DFT results

formula; symmetry; case; functional; remark; result; experiment
copper(II) orthovanadate; P-1, No. 2; -; PBEsol+U; -; maximum atom-resolved spin moment 0.687 Bohr magnetons; -
Al5AgTi4(110) slab; P4/mmm, No. 123; 8.0 Å thick film; r²SCAN+D3(BJ); -; density of states within about 0.2 eV of the Fermi energy 0.816 states/eV per atom; -
Cu2SiSe4(101) slab; I-42m, No. 121; 18.9 Å thick film; GGA-PBEsol; -; density of states within about 0.2 eV of the Fermi energy 0.681 states/eV per atom; -
cubic calcium metasilicate perovskite; -; lutetium replacing calcium, 1 out of 8; AM05; doubtful: it includes the strain energy of another functional's geometry; substitutional energy 2.48 eV; -
Pd4PtTa2(100) slab; C2/m, No. 12; 13.3 Å thick film; GGA-PBEsol; -; surface formation energy 2.38 J/m²; -
Fe3Ti2Sb2; R3m, No. 160; bismuth replacing antimony (13-fold site), 1 out of 8; WC; doubtful: it includes the strain energy of another functional's geometry; substitutional energy 1.51 eV; -
TiZrSi; -; (001) film, about 7 Å thick, orientation given in the ordered crystal's axes, with niobium in place of the outermost zirconium; HSE; -; density of states within about 0.2 eV of the Fermi energy 0.496 states/eV per atom; -
Al2Ir3Y; P6/mmm, No. 191; -; r²SCAN; -; V/N 16.8 Å³ per atom; -
PdRb2F3Br; Amm2, No. 38; neutral missing palladium atom, cell size N_atoms = 28; r²SCAN; -; "cell spin magnetic moment 2 Bohr magnetons; maximum atom-resolved spin moment 0.518 Bohr magnetons"; -
Al6CuAgNi2; P3m1, No. 156; neutral missing nickel atom (site 1 of 2), 40-atom cell, chemical potentials of the pure elements; PET-OMat-S (machine-learned potential); -; defect formation energy 1.92 eV; -
LuLiTe2; P-3m1, No. 164; neutral missing tellurium atom, 36-atom cell, chemical potentials of the pure elements; HSE; doubtful: it includes the strain energy of another functional's geometry; defect formation energy 4.41 eV; -
Sn2CaS5; Pmmn, No. 59; sheet, N = 3 layers; DFT-LDA; -; electron affinity χ 5.34 eV; -
Sn2V5Ti; P-4m2, No. 115; aluminum replacing tin, 1 out of 8; r²SCAN+SOC; -; substitutional energy -0.14 eV; -
half-Heusler RuVSb(110) slab; F-43m, No. 216; 12.7 Å thick film; MVS; -; electron affinity χ 4.34 eV; -
Ti2YS4I(101) slab; P4/mmm, No. 123; 8.3 Å thick film; DFT-LDA; doubtful: the cells may differ in a second way, such as a distortion that only some of them made, so their differences needn't come from the stated change; density of states within about 0.2 eV of the Fermi energy 0.589 states/eV per atom; -
InNiCoHf(110) slab; F-43m, No. 216; 6.6 Å thick film; GGA-PBEsol; -; "mean nearest-neighbour distance 2.584 Å; distance between the top and bottom atomic planes of the slab 4.777 Å; separation of the closest pair of atoms 2.507 Å"; -
Ni2CoV3Si3; P3m1, No. 156; -; MACE-MPA-0 (machine-learned potential); -; "Voigt–Reuss–Hill shear modulus 38.64 GPa; VRH-averaged elastic modulus E 106.2 GPa; elastic stiffness constant C11 193.0 GPa; elastic stiffness constant C12 110.7 GPa; elastic stiffness constant C13 111.9 GPa; elastic stiffness constant C33 210.6 GPa"; -
BaBe2N2; I4/mcm; (101) surface, 9.3 Å film; r²SCAN+rVV10; -; electron affinity χ 1.47 eV; -
Pb6Se5Te; P-3m1; Bi substituting for Pb (site 1 of 3), 1 in 18; r²SCAN; -; "length of lattice vector a 4.393 Å; c-axis lattice parameter 21.78 Å; mean distance between the dopant and its 6 nearest neighbours 2.996 Å; per-atom volume change ΔV/V0 -0.101 %"; -
WLiRbO4(100) slab; I-4, No. 82; 14.4 Å thick film; SG4; -; E_vac − E_VBM 6.59 eV; -
alpha-cristobalite silica(001) slab; -; 7.0 Å thick film; HSE; -; computed VBM–CBM gap 5.39 eV; bulk SiO2 (phase not stated): band gap = 9.0 eV (300 K)
NiCu5Al2; P4/mmm; neutral Cu-on-Al antisite (next to 8 Cu and 4 Ni), 32-atom cell, from the pure elements; GGA-PBEsol; -; defect formation energy 1.25 eV; -
MnCrY2O6; P21/c, No. 14; neutral antisite manganese on the yttrium sublattice, cell size N_atoms = 40; r²SCAN; not the ground state; "average outward displacement of the defect's nearest neighbors 0.020 Å; displacement d_max of the most displaced host atom 0.190 Å"; -
Sc8Ru2Al; Cm; Zr substituting for Sc (5-fold site), 1 in 24; r²SCAN; -; "length of lattice vector a 8.053 Å; b lattice parameter 14.73 Å; c-axis lattice parameter 4.848 Å; mean distance between the dopant and its 5 nearest neighbours 3.019 Å; per-atom volume change ΔV/V0 -0.007 %"; -
MgAg2InF7; Imma; Tl substituting for In, 1 in 4; r²SCAN; -; "length of lattice vector a 7.492 Å; b lattice parameter 10.61 Å; c-axis lattice parameter 7.811 Å; mean distance between the dopant and its 6 nearest neighbours 2.175 Å; per-atom volume change ΔV/V0 0.742 %"; -
α-CuP2O4H4; -; silicon replacing phosphorus, doped with 12.5% silicon; PBEsol+DMFT; -; "max. long-lived d moment (PM state) 0.942 Bohr magnetons; maximum short-time (τ = 0) d-shell moment 0.977 Bohr magnetons"; -
ZnCa3N; Pm-3m, No. 221; -; r²SCAN; -; formation energy per atom -0.58 eV/atom; -
Sn2Zn2As2PSb; P1, No. 1; -; SevenNet-0 (machine-learned potential); -; mixing energy relative to Zn2Sn2As3Sb and Zn2Sn2P3Sb in the C2 structure -3.515 meV atom⁻¹; -
Pd2PtHf; P4/mmm, No. 123; copper replacing palladium, doped with 12.5% copper; r²SCAN; -; "length of lattice vector a 3.943 Å; c-axis lattice parameter 4.063 Å; mean distance between the dopant and its 12 nearest neighbours 2.800 Å; per-atom volume change ΔV/V0 -0.511 %"; -
CuRhTi(110) slab; I4mm, No. 107; 8.9 Å thick film; r²SCAN+SOC; -; work function Φ 4.50 eV; -
V4NbB6; Cmmm, No. 65; iron replacing vanadium (site 2 of 2), 1 out of 16; GGA-PBEsol; -; "density of states within about 0.4 eV of the Fermi energy 0.393 states/eV per atom; spin polarization near the Fermi level 0.50 %; cell spin magnetic moment 1.867 Bohr magnetons; maximum atom-resolved spin moment 1.443 Bohr magnetons"; -
RbC; Pnma, No. 62; neutral hydrogen in an interstitial position, cell size N_atoms = 32; vdW-DF-C09; -; "cell spin magnetic moment 1 Bohr magnetons; maximum atom-resolved spin moment 0.354 Bohr magnetons"; -